With hybrid DFT (HSE06), we obtain for SnBaGe (Pnma, No. 62) a theoretical band gap of 0.56 eV.
With hybrid DFT (HSE06), we obtain for Sc5Pt2Au3PbSn2Bi2 (P63mc) a theoretical band gap of 0.00 eV.
With hybrid DFT (HSE06), we obtain for Ti₂HfO₆ (P2₁/c, No. 14) (spin polarisation off) a theoretical band gap of 4.18 eV.
Calculations on Ga₂PbO₅ (Cmcm, No. 63) with hybrid DFT (HSE06) yield a theoretical band gap of 2.35 eV.
Calculations on Pt₂Ru (P4/nmm, No. 129) with r²SCAN+rVV10 yield a theoretical band gap of 0.00 eV.
Calculations on TaCuRb₂Te₄ (Fddd, No. 70) with hybrid DFT (HSE06) yield a theoretical band gap of 2.13 eV.
Calculations on RuSb4 (P21/c) with hybrid DFT (HSE06) yield a theoretical band gap of 0.00 eV.
With hybrid DFT (HSE06), we obtain for Al₅Sb₃Te₃ (Pmm2, No. 25) a theoretical band gap of 1.50 eV.
Calculations on Pt₇PdS₈ (P-4, No. 81) with hybrid DFT (HSE06) yield a theoretical band gap of 1.08 eV.
With r²SCAN+U, we obtain for VAlCa₂O₆ (P2₁/c, No. 14) a theoretical band gap of 1.96 eV.
Calculations on Be₁₁Cu₂Te₁₂ (P3m1, No. 156) with DFT (r2SCAN) yield a theoretical band gap of 0.00 eV.
With hybrid DFT (HSE06), we obtain for HfPr₂As₂F₄ (P-3m1, No. 164) (remark: 4f levels left out) a theoretical band gap of 0.57 eV.